LC-ωPBE gives Cu2GaBS4 [I-4] (+3% uniaxial strain along [100]) a calculated min. direct gap of 7.716 eV, a strain-induced change in total energy of 4.413 meV/atom and an axial stress under uniaxial loading (tensile positive) of 3.010 GPa.
HSE06 predicts that Ta₃V₂ [R3̄m] (remark: without LO-TO splitting) has a highest optical phonon frequency at Γ of 234 cm-1.
HSEsol gives Au₂BaBAs [I4mm] a near-Fermi-level density of states (DOS, window half-width ≈ 0.2 eV) of 0.264 states/eV per atom.
HSE06 gives InNa₂PS₄ [I4̄2m] (remark: doubtful: it includes the strain energy of another functional's geometry) a heat of formation of -0.7 eV per atom.
HSE06 gives ZnTi₄ [I4/mmm] (+2.4% biaxial strain in the (100) plane) a volume per atom of 17 Å^3/atom.
PBEsol gives ordered MgS₀.₅Te₀.₅ [I4̄2d] a volume per atom of 27 Å^3/atom.
LDA gives ordered Cd₀.₅Zn₀.₅Sn₀.₅Ge₀.₅O₂ [Pm] a volume per atom of 14 Å^3/atom.
HSE06 gives AlSiS3 [P-31m] a maximum phonon frequency at Γ (simulation cell) of 520.3 cm-1.
SevenNet-0 (machine-learned potential) predicts that BiScBa₂O₆ [R3̄] (+1% biaxial strain in the (0001) plane) has a lowest zone-center optical phonon frequency (negative if imaginary) of 38.12 cm-1.
r2SCAN gives Al₃AgTi₂ [P2/m] a near-Fermi-level density of states (DOS, window half-width ≈ 0.4 eV) of 0.478 states/eV per atom.
r2SCAN predicts that AgLuO₂ [P6₃/mmc] has a lowest zone-center optical phonon frequency (negative if imaginary) of 21.47 cm-1, a direction-averaged optical dielectric constant of 4.836, an isotropically averaged refractive index n(λ → ∞) of 2.199 and an extraordinary minus ordinary refractive index of -0.061.
WC predicts that AlYPAs [Cc] has a calculated E_gap of 0.0 eV.